Computed values

Y3Cu2Pd2Ga4 (space group Cm), +4.5% biaxial strain in the (001) plane
functional: SevenNet-0 (machine-learned potential)
elastic strain energy: 16.45 meV atom⁻¹
average in-plane stress (σxx + σyy)/2 (tensile > 0): 3.150 GPa

trigonal ordered Mg₀.₁₂₅Hg₀.₈₇₅S₀.₅Se₀.₅ (space group No. 156), biaxial ε∥ = -1.2%, (112̄0) plane
functional: N12
elastic strain energy: 1.816 meV atom⁻¹
average in-plane stress (σxx + σyy)/2 (tensile > 0): -0.836 GPa

tetragonal RhV (space group No. 123), [110]–[001] shear strain: +2.25%
functional: CHGNet 0.3.0 (machine-learned potential)
remark: doubtful: it relaxed to a cell whose proportions differ from the given one's by over 8%
elastic strain energy: 0.937 meV atom⁻¹
shear stress: 0.921 GPa

hexagonal AlNiPdTi (space group No. 187), biaxial ε∥ = +2%, (101̄0) plane
functional: PET-OMat-S (machine-learned potential)
elastic strain energy: 8.508 meV atom⁻¹
average in-plane stress (σxx + σyy)/2 (tensile > 0): 4.550 GPa

cubic Co₄MgCa (space group No. 216), +0.75% strain applied along the [001] axis
functional: DFT-PBEsol
elastic strain energy: 0.220 meV atom⁻¹
uniaxial stress (tension positive): 0.734 GPa

rhombohedral ordered GeS₀.₂₅Te₀.₇₅ (space group No. 160), biaxial ε∥ = +0.5%, (0001) plane
functional: DFT (r2SCAN)
elastic strain energy: 0.269 meV atom⁻¹
average in-plane stress (σxx + σyy)/2 (tensile > 0): 0.333 GPa

15R-ZnS, biaxial ε∥ = +3%, (0001) plane
functional: Stillinger-Weber (force field)
elastic strain energy: 10.57 meV atom⁻¹
average in-plane stress (σxx + σyy)/2 (tensile > 0): 3.067 GPa

Mo3PtS7Te (space group Pm), +2.4% uniaxial strain along [100]
functional: rev-vdW-DF2
elastic strain energy: 4.796 meV atom⁻¹
uniaxial stress (tension positive): 3.272 GPa